Calculated properties

## bare Ta(110), surface Ta atom (bonded to 10 Ta, and to Ga of the adsorbate; level with the adsorbate-free surface's top heavy atom; one of 3 alike) beside the adsorbed product of the step GaMe3 → GaMe2* + Me*, coverage 0.81 per nm²
PBEsol ΔSCF on r2SCAN+rVV10 geometries results
remark: its lab check passed, but had no case like this; the product may have lower forms
BE(Ta 4f7/2) relative to the Fermi edge with single-line experimental calibration: 21.95 eV
ΔEB(Ta 4f7/2) relative to the substrate line: 0.38 eV